Calculated properties

[PET-OMAD-S (machine-learned potential)] tetragonal Lu2InGa2N5 in I4mm: formation enthalpy = -0.65 eV per atom
[RPA@PBEsol] orthorhombic TaRh2 in Immm (remark: doubtful: it includes the strain energy of another functional's geometry): formation enthalpy = -0.43 eV per atom
[DFT-PBEsol] Mo4CoRh in F-43m: formation enthalpy = 0.44 eV per atom
[PET-OMat-S (machine-learned potential)] rhombohedral Sr2CoAl in R3m: formation enthalpy = -0.05 eV per atom
[rev-vdW-DF2] monoclinic H2TeAsF5 in P21 (remark: doubtful: the cells may differ in a second way, such as a distortion that only some of them made, so their differences needn't come from the stated change): formation enthalpy = -1.44 eV per atom
[rev-vdW-DF2] cubic NaRhAs in P213 (remark: doubtful: it includes the strain energy of another functional's geometry): formation enthalpy = -0.22 eV per atom
[DFT-PBEsol] rhombohedral BSiAsN4 in R3: formation enthalpy = -0.48 eV per atom
[BEEF-vdW] Ti4ZrSiN2 in P-6m2: formation enthalpy = -1.02 eV per atom
[DFT (LDA)] monoclinic In2Se3S2 in Cm: formation enthalpy = -0.40 eV per atom
[DFT-PBEsol] monoclinic BaIn4P2 in C2/m: formation enthalpy = -0.27 eV per atom
[DFT (r2SCAN)] PtAl4Ge in P4/mmm: formation enthalpy = -0.51 eV per atom
[AM05] tetragonal Sr2AuPd3Ga4 in P-4m2 (remark: doubtful: it includes the strain energy of another functional's geometry): formation enthalpy = -0.68 eV per atom